With r²SCAN, we obtain for Ca$_{4}$CmO(BO$_{3}$)$_{3}$ [Cm] a B–O nearest-neighbor distance of 1.37 Å, a minimum Cm–O interatomic distance of 2.27 Å and a Ca–O nearest-neighbor distance of 2.31 Å.
Calculations on Tl$_{3}$PmSm$_{2}$S$_{6}$ [C2/m] with r2SCAN+rVV10 yield a Sm–S nearest-neighbor distance of 2.81 Å, a Pm–S nearest-neighbor distance of 2.82 Å and a Tl–S nearest-neighbor distance of 3.22 Å.
With r2SCAN+rVV10, we obtain for Tl$_{2}$Ac$_{2}$PaS$_{6}$ [C2/m] a Pa–S nearest-neighbor distance of 2.75 Å, an Ac–S nearest-neighbor distance of 2.97 Å and a Tl–S nearest-neighbor distance of 3.18 Å.
Calculations on Pd$_{6}$Au$_{5}$Bi [Immm] with r²SCAN yield a Pd–Au nearest-neighbor distance of 2.75 Å and a Pd–Bi nearest-neighbor distance of 2.78 Å.
Calculations on Mg$_{6}$ZnAl [P$\bar{6}$m2] with r²SCAN yield a nearest-neighbour spacing d(Mg–Mg) of 3.00 Å, a Mg–Zn nearest-neighbor distance of 3.01 Å and a Mg–Al nearest-neighbor distance of 3.02 Å.
Calculations on SrYB12 [P4/mmm] with r²SCAN yield a nearest-neighbour spacing d(B–B) of 1.63 Å, an Y–B nearest-neighbor distance of 3.02 Å and a Sr–B nearest-neighbor distance of 3.04 Å.
Calculations on TiVAl2 [P4/mmm] with r²SCAN yield a V–Al nearest-neighbor distance of 2.76 Å and a nearest-neighbour spacing d(Ti–Ti) of 2.78 Å.
With r2SCAN+rVV10, we obtain for In$_{2}$(SO$_{4}$)$_{3}$·5H$_{2}$O [P$\bar{1}$] a H–O nearest-neighbor distance of 0.98 Å, a S–O nearest-neighbor distance of 1.46 Å and an In–O nearest-neighbor distance of 2.11 Å.
With r2SCAN+rVV10, we obtain for Cs2SrYbSb2 [P-4m2] a Sr–Sb nearest-neighbor distance of 3.23 Å, an Yb–Sb nearest-neighbor distance of 3.23 Å and a Cs–Sb nearest-neighbor distance of 3.87 Å.
Calculations on Eu3Gd(PO4)4 [Cm] with r²SCAN yield a P–O nearest-neighbor distance of 1.54 Å, a Gd–O nearest-neighbor distance of 2.36 Å and a Eu–O nearest-neighbor distance of 2.37 Å.
Calculations on Cs$_{2}$MnRhH$_{6}$ [P$\bar{3}$m1] with r²SCAN yield a Rh–H nearest-neighbor distance of 1.73 Å, a Mn–H nearest-neighbor distance of 1.97 Å and a Cs–H nearest-neighbor distance of 3.25 Å.
With r2SCAN+rVV10, we obtain for LiPuBr$_{3}$ [P2$_{1}$/m] a Li–Br nearest-neighbor distance of 2.47 Å and a Pu–Br nearest-neighbor distance of 2.95 Å.
With r²SCAN, we obtain for Hf3Mo2Pt [P-3m1] a Hf–Mo nearest-neighbor distance of 2.80 Å and a Hf–Pt nearest-neighbor distance of 2.84 Å.
With r²SCAN, we obtain for ZrMo$_{2}$Al$_{4}$ [I4/mmm] a nearest-neighbour spacing d(Al–Al) of 2.58 Å, a nearest-neighbour spacing d(Mo–Mo) of 2.64 Å and a Zr–Al nearest-neighbor distance of 2.84 Å.
Calculations on YbRe$_{2}$ [P6$_{3}$/mmc] with r²SCAN yield a nearest-neighbour spacing d(Re–Re) of 2.61 Å and an Yb–Re nearest-neighbor distance of 3.10 Å.
Calculations on CoSc$_{7}$I$_{12}$ [R$\bar{3}$] with r2SCAN+rVV10 yield a Co–Sc nearest-neighbor distance of 2.42 Å and a Sc–I nearest-neighbor distance of 2.89 Å.